When the gas-phase reaction ZrBr4 → ZrBr3 + Br is calculated with optB88-vdW//PBE0-D3(BJ) (remark: not checked against measurements), the molar enthalpy of reaction at 298 K is 415.1 kJ mol⁻¹.
We ran r2SCAN+rVV10 on zinc blende AlN (at the equilibrium lattice parameters) (remark: not checked against measurements) and found that its energy relative to the wurtzite-type (B4) structure is 47.9 meV per formula unit.
When tetragonal (P42/nmc) ZrO2 with Al on 6.25% of the cation sites and Ta on 6.25% of the cation sites (clamped to the polar phase's (001) plane at -2% biaxial strain, in its own lowest orientation, one quasi-random Zr28Al2Ta2O64 cell) is calculated with DFT-r2SCAN (remark: not checked against measurements; the tetragonal cell is distorted, and is tetragonal only on average), the minimum pseudocubic lattice parameter is 4.930 Å, the intermediate-length cell edge in the pseudocubic setting is 5.130 Å and the pseudocubic long-axis length is 5.189 Å.
We ran PBE0-D3(BJ)//ωB97X-D3(BJ) on the gas-phase dissociative electron attachment e⁻ + VI2 → VI⁻ + I (remark: not checked against measurements; a ground state's spin is unsure) and found that its 0 K thermochemical threshold energy is 2.21 eV.
When the gas-phase dissociative ionization e⁻ + Si(NHMe) → Si⁺ + NHMe + 2 e⁻ is calculated with CCSD(T)//ωB97X-D3(BJ) (remark: not checked against measurements), the 0 K thermochemical threshold energy is 12.27 eV.
When the reaction Ru(tmm)(CO)3 → Ru(tmm)(CO)2* + CO (Ru(tmm)(CO)3 = tricarbonyl(trimethylenemethane)ruthenium) at a full inhibitor layer of butylphosphonic acid (bound by BuPO3H2 + OH* → PC4H10O3* + H2O; 3.3 per nm²), less one molecule per cell, on amorphous HfO2 surface bearing 6.7 OH groups per nm² (supercell area of 1.19 nm²) is calculated with r2SCAN+rVV10 (remark: not checked against measurements; one patch of a glass that a learned potential made), the ΔE_rxn (separated reactants → adsorbed products) is 0.92 eV and the ΔEr for non-interacting reactants going to non-interacting products is 1.04 eV.
When an In atom (with a share of the trapped electrons; neighbours O at 2.10, 2.16 and 2.29 Å; nearest metal Ga at 2.80 Å; 1.72 Å from the defect) at an O vacancy holding one H (charge -1; as H on metal; the missing O was bonded to 1 In, 1 Ga and 1 Zn; nearest metals In at 1.7 Å, Ga at 1.8 Å, Zn at 2.1 Å, Zn at 2.8 Å and Ga at 3.1 Å) in non-crystalline InGaZnO4 formed by cooling at 3 kelvin per picosecond is calculated with r2SCAN ΔSCF (remark: not checked against measurements; a learned potential made the glass; metals trap two of the electrons, and in HSE06 such forms are almost never as stable as charge +1; without the cell's charged background, about 0.2 eV higher per unit of positive charge), the EB(In 3d) − ⟨EB(In 3d, defect-free film)⟩ is -0.09 eV.
We ran optB88-vdW//rev-vdW-DF2 on the reaction CH3CH* → CH3* + CH* on Si-terminated Mo3Si(110) (remark: not checked against measurements) and found that its reaction energy E_rxn, non-interacting separate adsorbates is 0.00 eV.
We ran DD-PBE0 on HSE06 geometries on the vacancy–P complex (V(Si)–P(Si)) in 4H-silicon carbide [P63mc] (4H polytype, charge 0, spin 3/2, on the hexagonal site of Si and the quasi-cubic site of Si, about Cs symmetry, nucleus: Si with 4 C at 1.83 to 1.92 Å, 4.92 Å from the atom with the most spin, mean of 2 alike) (remark: the isotropic part lacks core polarization) and found that its ²⁹Si a_iso is 8.47 MHz and its ²⁹Si anisotropic HFCC A_aniso (A∥ = A_iso + 2A_aniso) is 0.14 MHz.
We ran PBEsol + Boltzmann transport with a constant relaxation time on Pd5AlI2 (palladium aluminum iodide) [I4/mmm] (geometry optimized at the r²SCAN level) (remark: the same calculation in r2SCAN missed its lab check on Hall coefficients for a constant mean free path; without dispersion, so weakly bound layers or chains may lie too far apart; so anisotropic that a polycrystal's value can lie far from the mean) and found that its normal Hall coefficient at 295 K (low field along a, negative for n-type conduction) is -7.60 ×10⁻¹⁰ m³/C, its weak-field ordinary Hall constant at 295 K for a c-axis field (positive if hole-like) is -13.9 ×10⁻¹⁰ m³/C and its orientationally averaged weak-field ordinary Hall coefficient at 295 K is -9.69 ×10⁻¹⁰ m³/C.
When the I-transfer step from adsorbed MoOI4 to the Mo(321) surface, MoOI4* → MoOI3* + I* is calculated with harmonic transition-state theory on RPBE//rev-vdW-DF2 (remark: a pose with a barely broken bond is lower), the common logarithm of the rate constant of the back reaction in s⁻¹ per site, at 300 °C and unit coverages is -4.0.
When the vacancy–Mg complex (V(N)–Mg(Si)) in beta-silicon nitride (charge +1, Cs symmetry, local vibrational mode: the 2nd highest of 2, mostly of atoms other than the defect's Mg) is calculated with PBEsol at r2SCAN's lattice (remark: may lie within the host's longitudinal optical band), the ν_harm is 1167 1/cm.